SrPdCd (P-6m2) / GGA-PBEsol / softest optical mode frequency at q = 0 (negative if unstable): 66.85 cm-1
Mg3STe2 (P-3m1), (10-10) in-plane biaxial strain of -1% / HSE / c-axis lattice parameter: 9.776 Å / crystal density: 4.374 g cm⁻³ / ⟨dNN⟩: 2.795 Å / shortest Te–neighbor distance in the first coordination shell: 2.892 Å / longest Te–X distance (X = first-shell neighbor): 2.912 Å / lattice strain perpendicular to the (10-10) planes: 0.690 %
Cd5ZnS2Te4 (P3m1) / Stillinger-Weber (force field) / elastic stiffness coefficient c44: 22.93 GPa / VRH Poisson's ratio: 0.288 / aggregate compressional wave velocity VP: 3.824 km/s / speed of sound (shear waves, polycrystal): 2.086 km/s / elastic-constant Debye temperature TD: 223.5 K
Ba2InAsO6 (Fm-3m) / GGA-PBEsol / heat of formation: -2.13 eV/atom
Cu2ZnSiS2Se2 (Fmm2) / r²SCAN / average electron effective mass: 0.19 m_e
CuPt-ordered GaAlAs2 (R3m), at 2 GPa / r²SCAN / calculated Eg: 1.48 eV
W3Se2Te4 (P-6m2), uniaxially strained by -0.8% along [0001] / HSE / calculated Eg: 0.62 eV
MoAuAl (I4mm), using the NbAuAl cell parameters / HSE / density of states within about 0.2 eV of the Fermi energy: 0.464 states/eV per atom / average electron speed at the Fermi level: 4.035 10⁵ m/s
Ti3Mo2Pd (P4/mmm) / r²SCAN / heat of formation: -0.29 eV/atom
ZrAuAg2 (I4/mmm) / HSE / heat of formation: -0.13 eV/atom
Mg2Zr3O8 (C2/m) / PBE0 (remark: without LO-TO splitting) / ω_max(Γ): 676 cm-1
MoAs (molybdenum monoarsenide) (P4/nmm) / r²SCAN / room-temperature resistivity: 21.9 micro-ohm cm